DFT results

formula	symmetry	case	experiment	theory	result
CdS	I-4m2	chlorine at the sulfur position (Cl_{S}), under -0.5% of biaxial strain in the (001) plane, 1 in 16	-	GGA-PBE	unit cell dimension a 4.174 angstrom; unit-cell parameter c 6.069 angstrom; average nearest-neighbor distance at the 4-coordinate dopant site 2.813 angstrom; lattice volume change on a per-atom basis 1.594 %
211 MAX phase V2AlC(10-10)	-	7.6 Å film	-	DFT-LDA	electron work function 4.18 eV
Na2MnTa3O8	R3m	-	-	GGA-PBEsol	density 7.390 g/cm3; mean NN distance 2.047 angstrom; unit cell dimension a 6.033 angstrom; unit-cell parameter c 16.50 angstrom; average distance from Na to its 4 nearest neighbors 2.261 angstrom
chalcopyrite CuInS2	I-42d	(110) surface, 7.8 Å film	CuInS2 (I-42d): ionisation energy 5.05 eV	DFT-LDA	E_vac − E_VBM 5.38 eV
MnNi2Ge2	Cmcm	(001) surface, 9.9 Å film	-	GGA-PBE	surface energy γ 0.83 J m-2
BeGeAs2(11-20)	R3m	3.8 Å film	-	DFT-LDA	E_vac − E_VBM 5.46 eV
InScO3	R3c	-	-	DFT-LDA	calculated energy gap 2.55 eV
TiW7	P2/m	neutral W vacancy (site 3 of 4), 32-atom cell	-	GGA-PBE	DOS within ~0.4 eV of E_F 0.656 states/eV per atom